At the optB86b-vdW level, CaMg4NbO6 (C2/m) (remark: doubtful: it includes the strain energy of another functional's geometry) shows an energy of mixing from Mg5NbO6 and Ca5NbO6 in the C2/m structure of 8.424 meV/atom.